First-principles data

V_O–H complex near the a-HfO2/a-Al2O3 interface, 0.1 Å into the amorphous Al2O3 from interface 1
functional: r2SCAN
remark: one site in one model; one charge is only metastable; the glass itself may hold the carrier; the same calculation in HSE06 missed its lab check
ε(+1/0) − E_VBM, a-HfO2: 4.82 eV

Sc on Hf's site near the interface of amorphous HfO2 on amorphous SiO2, 0.0 Å into the amorphous HfO2 from interface 2, at a site bonded to 7 O
functional: HSE06
remark: one site in one model; a metastable level; the glass itself may hold the carrier; involves a charge at which the stack's own anions bond to each other; this method missed its lab check
ε(+1/0) − E_VBM, a-HfO2: 0.86 eV
trap level (+1/0) below EC of a-HfO2: 4.70 eV
ε(+1/0) − E_VBM, a-SiO2: 1.32 eV
trap level (+1/0) below EC of a-SiO2: 6.15 eV